First-principles data

| formula | case | functional | remark | result |
|---|---|---|---|---|
| a-InGaZnO4 cooled at a rate of 3 × 10¹² K/s | In atom (bonded to 5 O; 3.76 Å from the defect) at an O vacancy (charge +2; the missing O was bonded to 2 Ga and 2 Zn; nearest metals Ga at 2.1 Å, Zn at 2.2 Å, Zn at 2.3 Å, Ga at 2.3 Å and In at 3.4 Å) | r2SCAN meta-GGA | such values missed their lab check, which had only other elements; a learned potential made the glass | quadrupole coupling constant C_Q of ¹¹⁵In -277 MHz; EFG tensor asymmetry 0.57 |
| a-In2O3 | In atom (bonded to 6 O; to 5 O without the defect; 3.91 Å from the defect) at interstitial H (charge -1; as a hydroxyl; nearest metals In at 2.2 Å, In at 2.4 Å, In at 2.5 Å, In at 3.0 Å and In at 3.4 Å) | r2SCAN meta-GGA | such values missed their lab check, which had only other elements; a learned potential made the glass; it may ionize in a larger cell; metals trap two of the electrons, and in HSE06 such forms are almost never as stable as charge +1 | quadrupole coupling constant C_Q of ¹¹⁵In 305 MHz; EFG tensor asymmetry 0.48 |
| amorphous In-Ga-Zn oxide (In:Ga:Zn = 2:1:1) | In atom (bonded to 5 O; 2.72 Å from the defect) at interstitial H (charge -1; as a hydroxyl; nearest metals Zn at 2.1 Å, Zn at 2.3 Å, Ga at 2.3 Å, In at 2.7 Å and In at 3.0 Å) | LAK on r2SCAN geometries | such values missed their lab check, which had only other elements; a learned potential made the glass; it may ionize in a larger cell; metals trap two of the electrons, and in HSE06 such forms are almost never as stable as charge +1; the sign means little, as η is near 1 | quadrupole coupling constant C_Q of ¹¹⁵In -44 MHz |
| amorphous In-Ga-Zn-O (In:Ga:Zn = 10:1:1) | In atom (bonded to 5 O; 3.51 Å from the defect) (the higher in coupling of 2 such) at interstitial H (charge +1; as a hydroxyl; nearest metals In at 2.5 Å, In at 2.7 Å, Zn at 2.7 Å, In at 2.9 Å and In at 3.1 Å) | LAK on r2SCAN geometries | such values missed their lab check, which had only other elements; a learned potential made the glass | quadrupole coupling constant C_Q of ¹¹⁵In 178 MHz |
| amorphous oxide of In and Ga in the atomic ratio 1:1 | In atom (bonded to 6 O at 2.11 to 2.39 Å), undefected host, quenched structure no. 4 | r2SCAN with semicore states | such values missed their lab check, which had only other elements; a learned potential made the glass | quadrupole coupling constant C_Q of ¹¹⁵In -69 MHz |